Computed values

GeSb2Se2Te2, sheet by HSE06@PBE -> calculated lowest direct band-gap energy E_dir 1.233 eV
Sr2ZrTiO6 in Amm2, orthorhombic by HSEsol -> calculated lowest direct band-gap energy E_dir 4.723 eV
BaSnGe3O9 in P-6c2, hexagonal by HSE06@PBE -> calculated lowest direct band-gap energy E_dir 4.924 eV
Cd3BeS3Se in R3m, rhombohedral by HSE06@PBE -> calculated lowest direct band-gap energy E_dir 2.408 eV
ordered W0.5Mo0.5O3 in P4/n, tetragonal, (001) plane strained biaxially by +1.5% by HSE06@PBE -> calculated lowest direct band-gap energy E_dir 1.781 eV
AlGa5P6 in Cm, monoclinic, (100) plane strained biaxially by +2% by GLLB-SC -> calculated lowest direct band-gap energy E_dir 2.317 eV
Li2SbNbO6 in R-3, rhombohedral, under uniaxial strain of +1% in the [11-20] direction by HSE06@PBE -> calculated lowest direct band-gap energy E_dir 5.183 eV
Ba2PbGeF12 in C2/m, monoclinic, under uniaxial strain of -3% in the [010] direction by DFT (PBEsol) -> calculated lowest direct band-gap energy E_dir 3.252 eV
AlB3As4 in P-43m, cubic, lattice parameters set to AlB3P4 values by DFT (PBEsol) -> calculated lowest direct band-gap energy E_dir 0.633 eV
CsCl-type RbBr in Pm-3m, +2.25% uniaxial strain along [110] by DFT (r2SCAN) -> calculated lowest direct band-gap energy E_dir 4.912 eV [experiment: unstrained RbBr (Fm-3m): band gap = 7.7 eV (single crystal)]
W3MoS6Se2 in P3m1, -1.5% uniaxial strain along [11-20] by optB88-vdW -> calculated lowest direct band-gap energy E_dir 1.031 eV
Ga8P5As3 in Pm by PBE0@PBE -> calculated lowest direct band-gap energy E_dir 2.299 eV
ordered PbS0.5Se0.5, 2D sheet by DFT (PBEsol) -> calculated lowest direct band-gap energy E_dir 1.263 eV
Zn3SSeTe in P3m1, trigonal by hybrid DFT (HSE06) -> calculated lowest direct band-gap energy E_dir 1.297 eV
In2SbF, 2D sheet by RPBE -> calculated lowest direct band-gap energy E_dir 0.769 eV
InGaAl2N4 in Pm, monoclinic, (001) plane strained biaxially by +2% by HSE06@PBE -> calculated lowest direct band-gap energy E_dir 2.622 eV